Calculated properties

| compound | space group | system | functional | remark | result |
|---|---|---|---|---|---|
| gas-phase oxidative addition CuCp + HI → CuHCpI | - | - | PW6B95-D3(BJ)//ωB97X-D3(BJ) | the same calculation in ωB97M-V missed its lab check on transition metals' reaction enthalpies; a species has a lower, rearranged form; a species is a high-lying triplet, not what would really form | 298 K reaction enthalpy 42.4 kJ mol⁻¹ |
| (101)-oriented α-cristobalite SiO2 with surface concentrations of 2.4 × 10¹⁴ OSi(CH3)3/cm² and 2.4 × 10¹⁴ OH/cm² | - | F atom (in a molecule with no bond to the surface; bonded to Cl) of intact adsorbed ClF3, coverage 0.61 per nm² | HSE06 ΔSCF on r2SCAN+rVV10 geometries | its lab check passed, but had no case like this; one of several forms of this termination; at best metastable, as a reacted form is lower; less sure, as electrons probably drifted into a level that the hole pulls down; a charge-transfer final state, so the main line may lie higher | F 1s binding energy (referenced to the vacuum level of the adsorbate-free surface, calibrated to one measured line) 692.34 eV |
| orthorhombic titanium monosilicide | Pnma | platinum on the titanium site, rich limits set by the pure elements or spontaneous vacancies, ignoring other compounds | RPBE on r2SCAN geometries | not checked against measurements | dissolution energy of Pt from bulk Pt (Ti-rich) 1.78 eV; dissolution energy of Pt from bulk Pt (Si-rich) 0.30 eV |
| gas-phase metathesis (MeCp)PtMe₃ + SiCl4 → (MeCp)PtMe₂Cl + SiCl3CH3 | - | - | transition-state theory with Eckart tunneling on PBE0-D3(BJ)//ωB97X-D3(BJ) | not checked against measurements; part of the path wasn't followed, so the barrier may be higher | log10(k∞/cm³ molecule⁻¹ s⁻¹) at 100 °C -39.2; log10(k∞/cm³ molecule⁻¹ s⁻¹) at 200 °C -34.2; log10(k∞/cm³ molecule⁻¹ s⁻¹) at 300 °C -30.9; log10(k∞/cm³ molecule⁻¹ s⁻¹) at 400 °C -28.6 |
| aqueous half-reaction [WOCl(OH)2(H2O)2] + e⁻ ⇌ [WCl(OH)4(H2O)]⁻ | - | - | ωB97M-V/C-PCM//B3LYP-D4 with no outer waters and a literature proton hydration energy | the same calculation in ωB97M-V/SMD missed its lab check | E° vs SHE -0.86 V |
| Ru(0001), with a quarter layer of O in hcp hollows (2×2) | - | band of the skeletal bend at N bonded to two C, Hf and Ru (one mode per cell) at the reacting site after the step Hf(NMe2)4 → Hf(NMe2)3* + NMe2*, 1.0 nm² cell | r2SCAN+rVV10 | such values missed their lab check in r2SCAN+rVV10; the product may have lower forms | ω_harm 441 1/cm; harmonic vibrational frequency upon H-to-D isotopic substitution 377 1/cm |
| the gas-phase ligand exchange ZrHCl3 + AlH3 → ZrH2Cl2 + AlH2Cl | - | - | PW6B95-D3(BJ)//ωB97X-D3(BJ) | not checked against measurements | 298 K reaction enthalpy 50.0 kJ mol⁻¹ |
| amorphous indium gallium zinc oxide with an atomic ratio of In:Ga:Zn = 3:1:2 | - | H on metal at an O vacancy holding one H (charge +1) | HSE06 on r2SCAN geometries | such values missed their lab check, which had only other elements; a learned potential made the glass; some sites aren't minima in HSE06; some sites include a lasting rearrangement of the glass | ²H quadrupole coupling e²qQ/h (C_Q), average magnitude over 21 sites 0.051 MHz; ²H C_Q magnitude (min. of 21 sites) 0.032 MHz; unsigned quadrupolar coupling C_Q of the ²H nucleus, greatest value among 21 sites 0.074 MHz; 1σ spread in the magnitude of C_Q(²H) across 21 sites 0.012 MHz |
| reaction of aqueous HF with SiH(SiH3)(OH)-H (a cluster model of silicon) that breaks the Si-H bond | - | 3 further explicit waters, etchant at 1 mol/L, associative path | LC-ωPBE-D3(BJ)/SMD//B3LYP-D4 | this method missed its lab check | free energy of the pre-reaction complex with respect to the isolated reactants at 25 °C 20.5 kJ mol⁻¹; Gibbs free energy of the intermediate (adduct) relative to the separated reactants at 25 °C 56.9 kJ mol⁻¹; ΔG_TS2 (Si-H breaking + H transfer, T = 25 °C, relative to the free reactants) 66.5 kJ mol⁻¹; relative free energy of the product complex (PC) at 25 °C, with the sum of the isolated reactants set to zero -66.1 kJ mol⁻¹ |
| (100) face of bare copper | - | ordered monolayer of the phosphonic acid C11H23O3P (R-PO(OH)2 → RPO3H* + ½ H2, R = undec-10-enyl), 3.94 molecules per nm², 1 per cell | optB88-vdW on rev-vdW-DF2 geometries | not checked against measurements; noisy by about 0.05 eV | bare-substrate work function 4.84 eV |
| (112) symmetric tilt grain boundary about the [1-10] axis in θ-CuAl2, with Ni replacing Cu | - | 1.21 solute atoms per nm² | GGA-PBEsol | not checked against measurements; may include another fault beside the boundary; a lower structure may exist | ΔE_seg, most stable site, referenced to the like site in bulk CuAl2 (negative for binding) -0.28 eV |
| initially clean InP(110) after adsorption of 16.3 F atoms per nm² | - | removal of one surface atom as InF(g), 1.47 nm² cell | RPBE//r2SCAN+rVV10 | not checked against measurements; a rebuilt layer, which a real surface needn't reach; an upper bound | lowest removal energy found among the sites, with any ligands supplied by the surface 2.65 eV |
| amorphous oxide of In and Zn in the atomic ratio 1:5 | - | Zn atom (bonded to 3 O; to 4 O without the defect; 2.29 Å from the defect) at an O vacancy holding two H (charge 0; as two H on metals; the missing O was bonded to 4 Zn; nearest metals Zn at 1.7 Å, Zn at 2.0 Å, Zn at 2.1 Å, Zn at 2.6 Å and In at 3.1 Å) | r²SCAN | such values missed their lab check; a learned potential made the glass | ⁶⁷Zn quadrupolar coupling constant C_Q 49.1 MHz; EFG asymmetry parameter η 0.36 |
| pristine p(2×2)-reconstructed Ge(100) with buckled dimers | - | C atom (bonded to O and Co; one of 2 alike) of intact adsorbed CoCp(CO)2, coverage 0.78 per nm² | r2SCAN+rVV10 | - | C-O bond distance 1.14 angstrom; C-Co bond distance 1.74 angstrom; height above the topmost non-hydrogen atom of the adsorbate-free surface 2.3 angstrom |
| GaAs(110) clean surface | - | reaction Sb2(g) → Sb2* (adsorption of a growth species), 1.35 nm² cell | r2SCAN+rVV10 | not checked against measurements | adsorption energy Ead (more negative means stronger binding) -1.83 eV |
| monoclinic zirconium(IV) oxide | - | magnesium-yttrium pair (Mg_Zr–Y_Zr), charge -1, atom: Y with 7 O at 2.18 to 2.86 Å, part of the defect | r2SCAN ΔSCF | such values missed their lab check, which had only other elements | Y 3d binding energy minus that of yttrium substituting for zirconium in charge state -1 0.29 eV; initial-state Y 3d binding-energy shift with respect to the Y_Zr defect with charge -1 0.32 eV; final-state contribution to the Y 3d core-level shift relative to Y on the Zr site in charge state -1 -0.03 eV |
| OH⁻-induced Si–H bond rupture in Si(SiH3)3-H (a molecular model of silicon) in aqueous media | - | no further explicit waters, etchant at 1 mol/L, associative path | r2SCAN-D4/SMD//B3LYP-D4 | this method missed its lab check; with so few waters the separated reactants lie too high, so the etchant seems too reactive | free energy of the pre-reaction complex with respect to the isolated reactants at 25 °C 15.0 kJ mol⁻¹; Gibbs free energy of the intermediate (adduct) relative to the separated reactants at 25 °C -19.8 kJ mol⁻¹; ΔG_TS2 (Si-H breaking + H transfer, T = 25 °C, relative to the free reactants) 22.3 kJ mol⁻¹; relative free energy of the product complex (PC) at 25 °C, with the sum of the isolated reactants set to zero -82.0 kJ mol⁻¹ |
| monoclinic hafnium(IV) oxide | P21/c | silicon-tungsten pair (Si_Hf–W_Hf), charge +2 | r²SCAN | - | Bader atomic charge at a single O site (distance to defect centre: 1.5 Å) -1.15 e; Bader atomic charge at a single O site (distance to defect centre: 1.6 Å) -1.22 e; Bader atomic charge at a single O site (distance to defect centre: 2.0 Å) -1.49 e; q_Bader(O) averaged over 2 atoms 2.4 Å from the defect center -1.49 e; Bader atomic charge at a single O site (distance to defect centre: 2.7 Å) -1.27 e; Bader atomic charge at a single O site (distance to defect centre: 2.8 Å) -1.29 e |
| gaseous RuH3 | - | name: ruthenium trihydride | G0W0@ωB97X-D3(BJ)//ωB97X-D3(BJ) | not checked against measurements | binding energy of occupied level 7 counted down from the HOMO, degenerate levels counted once 12.1 eV |
| SnO2(110) (rutile, fluorinated, F coverage 9.3 nm⁻²) | - | reaction Sn(C2H5)3* + F* → Sn vacancy + SnF(C2H5)3(g) at a top Sn atom (originally bonded to 5 O and 1 F), 1.29 nm² cell | r2SCAN+rVV10 | not checked against measurements; a state may be metastable; sensitive to the slab's thickness | energy to desorb the etch product 2.48 eV |
| interstitial oxygen near the interface of SiO2 with Si0.75Ge0.25(001) pseudomorphically strained to Si | - | 2.4 Å into the amorphous SiO2 from interface 1, bonded to 2 Si at charge 0, bonded to 2 Si at charge -2 | HSE06 | one site in one model; the defect moves or rebonds away from this site; its depth differs with its charge; this method missed its lab check; includes rebonding | ΔQ (0/-1) 13.4 amu^½ Å |
| a single Zn adatom at a B step (with a triangular microfacet) of Pd(111) | - | - | transition-state theory on PBEsol | the same calculation in r2SCAN+rVV10 missed its lab check on barriers; the program warned about an electronic state | jump rate per path parallel to the step at its foot, 25 °C 1.7e+07 s⁻¹; jump rate per path parallel to the step at its foot, 100 °C 1.8e+08 s⁻¹; jump rate per path parallel to the step at its foot, 250 °C 2.6e+09 s⁻¹; jump rate per path parallel to the step at its foot, 400 °C 1.2e+10 s⁻¹ |
| hexagonal molybdenum monocarbide | P-6m2 | manganese diffusion by exchange with a vacancy, on C's site, paired with a vacancy of C, rich limits set by the pure elements or spontaneous vacancies, ignoring other compounds | r²SCAN | this method missed its lab check; diffusion in real samples may be far faster | activation energy of diffusion with equilibrium vacancies, Mo-rich 4.07 eV; activation energy of diffusion with equilibrium vacancies, C-rich 4.50 eV |
| amorphous indium gallium zinc oxide with an atomic ratio of In:Ga:Zn = 4:1:1 | - | O atom (neighbours Zn at 1.97 Å (which has 4 O), In at 2.10 Å (5 O), In at 2.10 Å (5 O), In at 2.38 Å (4 O); 2.32 Å from the defect) at an O vacancy holding two H (charge 0; as two H on metals; the missing O was bonded to 3 In; nearest metals In at 2.1 Å, In at 2.2 Å, In at 2.2 Å, In at 3.0 Å and In at 3.4 Å) | HSE06 ΔSCF on r2SCAN geometries | not checked against measurements; a learned potential made the glass | core-electron binding energy shift ΔCEBE of O 1s from the O mean in the defect-free film 0.28 eV |
| tetragonal Al3Hf | I4/mmm | freestanding 1.17 nm (112) film, D022 structure, 5 atomic layers, 300 K, current along [1-10] | RPBE on rescaled r2SCAN geometries | not checked against measurements | ballistic-limit G/W 5.34 G₀/nm; ballistic conductance per unit area 0.347 ×10¹⁵ S/m²; (G_bal/A)/(G_bal/A)_bulk 0.765; electrical conductivity normalized to the bulk value for the same constant relaxation time 0.444 |
| AlBrI2 on Al-terminated D0₂₃-ZrAl3(110) | - | - | optB88-vdW//rev-vdW-DF2 | the same calculation in rev-vdW-DF2 missed its lab check on binding energies; some starts fell apart, so it may be short-lived | adsorption Gibbs free energy ΔG_ads(T, p) at T = 200 °C and p = 10 Pa, harmonic approximation -1.15 eV; adsorption Gibbs free energy ΔG_ads(T, p) at T = 300 °C and p = 10 Pa, harmonic approximation -0.88 eV; adsorption Gibbs free energy ΔG_ads(T, p) at T = 400 °C and p = 10 Pa, harmonic approximation -0.61 eV |
| Mo(110)-(2×1)-O (θ = 1/2, 3-fold hollow sites) | - | C atom (in C3H8N; bonded to 2 H, N and C) of reacted Zr(NEtMe)4 (split into C9H24N3Zr (on Mo and O) and C3H8N (on Mo)), coverage 0.55 per nm² | PBEsol ΔSCF on r2SCAN+rVV10 geometries | its lab check passed, but had no case like this; other products may be lower | C 1s core-level binding energy relative to EF (calibrated against one experimental peak) 285.18 eV |
| wurtzite gallium mononitride | P63mc | manganese-fluorine pair (Mn_Ga–F_i), charge 0, spin 3/2, about Cs symmetry, nucleus: Mn with 1 F at 1.82 Å and 4 N at 1.92 to 2.02 Å, part of the defect and with the most spin | r2SCAN on HSE06 geometries | - | spin density integrated over the atom's Voronoi cell 3.022 electrons |
| the reaction CH3N(CH2)CHCH* → CH3N(CH)CHCH* + H* on Co/Si-terminated CoSi2(110) | - | - | harmonic transition-state theory on optB88-vdW//rev-vdW-DF2 | the same calculation in rev-vdW-DF2 missed its lab check on barriers | log10(kf/s⁻¹) at 200 °C 8.7; log10(kf/s⁻¹) at 300 °C 9.7; log10(kf/s⁻¹) at 400 °C 10.4; log10 of the reverse reaction rate per site in s⁻¹ at unit coverages and 300 °C 8.7 |
| oxidative addition MoI4(g) + H2(g) → MoH2I4(g) | - | - | transition-state theory with Eckart tunneling on ωB97M-V//ωB97X-D3(BJ) | this method missed its lab check on rates; in ωB97M-V at 300 °C it's limited by the product's own Gibbs energy, so only an upper bound; needs a change of spin, so may be far slower; may be far slower at low pressure; a path in another spin may be far faster; the path was sought to a higher form of the product, so it may be slower | log10 k (k in cm³ molecule⁻¹ s⁻¹, 100 °C, singlet path, high-pressure limit) -29.0; log10 k (k in cm³ molecule⁻¹ s⁻¹, 200 °C, singlet path, high-pressure limit) -25.4; log10 k (k in cm³ molecule⁻¹ s⁻¹, 300 °C, singlet path, high-pressure limit) -23.0; log10 k (k in cm³ molecule⁻¹ s⁻¹, 400 °C, singlet path, high-pressure limit) -21.3 |
| cyclo[CCHCHCHCHCH]* on Si/Ti-terminated C54-type TiSi2 (131) (cell axes a < b < c) | - | - | rev-vdW-DF2 | - | net adsorbate charge (Bader partitioning of the electron density) -1.11 e; ΔWF on adsorption, 1.11 nm² per adsorbate -0.35 eV; highest-frequency harmonic mode of the adsorbate 3104 1/cm |
| amorphous hydrogenated silicon carbide (a-SiC:H) containing 42 at.% hydrogen (Si40C44H60 model) | - | reaction Si-Si + H2S → Si-SH + H-Si of one molecule with one Si-Si bond, at one 2.4 Å bond picked for a low transition state, with the attacked Si bonded to 3 C and 1 Si, and the leaving Si to 3 C and 1 Si at angles of 96°, 101° and 118° to the bond | r2SCAN+rVV10 | the glass is a bond-switching model; other bonds change too | zero-point energy correction to the transition-state energy relative to the free gas and the empty glass -0.01 eV; reaction-energy zero-point correction ΔZPE (free gas and pristine glass as reference) 0.09 eV |